Computed values

| crystal | space group | case | functional | ¹⁹³Ir Mössbauer isomer shift δ [mm/s] |
|---|---|---|---|---|
| monoclinic BaIrO3 | C2/m | element: Ir | r²SCAN, calibrated | -1.06 |